First-principles data

r²SCAN+rVV10 predicts that MgTeS3 [R3c] has a formation energy of -0.6 eV per atom.

PBEsol gives a (10-11)-oriented surface of Ti₅Pt₃ intermetallic [P6₃/mcm] a work function of 3.9 eV.

rev-vdW-DF2 gives ZnAs₂Cl₂ [P2/m] a density of 3.74 g/cm³ and an energy above competing phases of 37 meV/atom.

r2SCAN predicts that Ti2W3Re2Os [R-3m] has a formation energy of -0.3 eV per atom.

strained cells' stresses (r²SCAN) predicts that RbGe₃As₃ [Pnma] (temperature: 300, bands: hse06, carriers: holes, doping: 19) has a longitudinal modulus, as AMSET was given it of 41 GPa.

r2SCAN gives a (01-11)-oriented surface of alpha-Zr₂N₂S an ionization potential of 5.3 eV.

r2SCAN predicts that vanadium boride (V₃B₄) [Immm] has a plasma energy in r2SCAN of 4.97 eV, a resistivity at 300 K of a square wire 8 nm wide in r2SCAN of 18.4 μΩ cm, a phonon-limited resistivity at 77 K by Ziman's formula in r2SCAN of 0.37 μΩ cm, a Drude lifetime of the electrons at 300 K in r2SCAN of 19.5 fs, a rise of the phonon-limited resistivity with temperature at 300 K of 0.493 % per K and a ratio of the highest to the lowest resistivity by direction in r2SCAN of 1.31.

HSEsol gives OF2 [Aea2] a net magnetic moment of 0.0 μB per atom.

r2SCAN predicts that MgTi(BO3)2 [R-3] has a formation energy of -2.9 eV per atom.

Boltzmann equation in PET-MAD, on a structure that the potential relaxed and DFT didn't predicts that Y₂TeSe₂ [Immm] (temperature: 300) has a share of the lattice thermal conductivity that is tunnelling between modes at 300 K by the Boltzmann equation in a learned potential of 3.35 %, a share of the heat-carrying phonons' scattering that is by four-phonon collisions at 300 K by the Boltzmann equation in a learned potential of 17.2 %, a free path beyond which half of the heat is carried at 300 K by the Boltzmann equation in a learned potential of 18.2 nm, a lattice thermal conductivity along a at 300 K by the Boltzmann equation in a learned potential of 4.25 W/(m K), a lattice thermal conductivity along b at 300 K by the Boltzmann equation in a learned potential of 4.56 W/(m K) and a lattice thermal conductivity along c at 300 K by the Boltzmann equation in a learned potential of 2.21 W/(m K).

r2SCAN predicts that a (001)-oriented surface of NiGe₄As₂ [Pnma] (spin-unpolarized) has a surface energy of 0.6 J/m².

HSE06 predicts that Cs₂Mg₂S₃O₁₂ [P2₁3] has a computed least direct gap of 7.84 eV, a computed band gap with spin-orbit coupling of 7.83 eV, a density of 3.76 g/cm³ and an energy above competing phases of -16 meV/atom.